Simulation summary

We ran r2SCAN+rVV10 shifted to the HSE06 gap on SnSeS (space group P63mc) and found that its computed absorption onset energy minus bandgap is 0.74 eV, its optical absorption edge at 10 μm⁻¹ (direct transitions only) is 2.56 eV, its α at 589 nm (direct transitions only) is 0.68 per μm and its theoretical maximum power conversion efficiency of a 0.5 μm thick solar cell from direct absorption is 13.3 %. When CuGa2Se3I (space group Cm) is calculated with r2SCAN+rVV10 shifted to the HSE06 gap, the computed absorption onset energy minus bandgap is 0.34 eV, the optical absorption edge at 10 μm⁻¹ (direct transitions only) is 2.91 eV, the α at 589 nm (direct transitions only) is 2.5 per μm and the theoretical maximum power conversion efficiency of a 0.5 μm thick solar cell from direct absorption is 23.6 %. When NiPtTeO6 (space group P42nm) is calculated with r2SCAN+U shifted to the HSE06 gap, the computed absorption onset energy minus bandgap is 0.74 eV, the optical absorption edge at 10 μm⁻¹ (direct transitions only) is 3.45 eV, the α at 589 nm (direct transitions only) is 0.00 per μm and the theoretical maximum power conversion efficiency of a 0.5 μm thick solar cell from direct absorption is 5.0 %. We ran r2SCAN shifted to the HSE06 gap on Fr4AmO5 (space group C2) and found that its computed absorption onset energy minus bandgap is 0.09 eV, its optical absorption edge at 10 μm⁻¹ (direct transitions only) is 3.88 eV, its α at 589 nm (direct transitions only) is 0.00 per μm and its theoretical maximum power conversion efficiency of a 0.5 μm thick solar cell from direct absorption is 9.5 %. When RbNaTlBi (space group R3m) is calculated with r2SCAN shifted to the HSE06 gap + spin-orbit coupling, the computed absorption onset energy minus bandgap is 0.28 eV, the optical absorption edge at 10 μm⁻¹ (direct transitions only) is 0.79 eV, the α at 589 nm (direct transitions only) is 51 per μm and the theoretical maximum power conversion efficiency of a 0.5 μm thick solar cell from direct absorption is 0.7 %. We ran r2SCAN+rVV10 shifted to the HSE06 gap on KSnSb (space group P63mc) and found that its computed absorption onset energy minus bandgap is 0.57 eV, its optical absorption edge at 10 μm⁻¹ (direct transitions only) is 2.01 eV, its α at 589 nm (direct transitions only) is 19 per μm and its theoretical maximum power conversion efficiency of a 0.5 μm thick solar cell from direct absorption is 19.1 %. We ran r2SCAN shifted to the HSE06 gap on Mg2In3TiS8 (space group R-3m) and found that its computed absorption onset energy minus bandgap is 0.14 eV, its optical absorption edge at 10 μm⁻¹ (direct transitions only) is 2.06 eV, its α at 589 nm (direct transitions only) is 12 per μm and its theoretical maximum power conversion efficiency of a 0.5 μm thick solar cell from direct absorption is 12.7 %. When Na5CaTaP4 (space group Cc) is calculated with r2SCAN shifted to the HSE06 gap, the computed absorption onset energy minus bandgap is 0.26 eV, the optical absorption edge at 10 μm⁻¹ (direct transitions only) is 2.56 eV, the α at 589 nm (direct transitions only) is 0.00 per μm and the theoretical maximum power conversion efficiency of a 0.5 μm thick solar cell from direct absorption is 13.5 %.